Calculated properties

Zn2Ni3La(110) surface (space group #63), 12.2 Å film
functional: DFT (r2SCAN)
average nearest-neighbor distance: 2.474 Å
separation of the film's two opposite outermost atomic planes: 11.50 Å
separation of the closest pair of atoms: 2.271 Å